Computed values

With SevenNet-l3i5 (machine-learned potential), we obtain for Al5GaP5As (space group Pmm2) a Debye temperature from elastic constants of 449.2 K.
With r²SCAN, we obtain for indium gallium aluminum nitride (InGa3Al4N8) (space group No. 160) a ΔE_f of -1.05 eV atom⁻¹.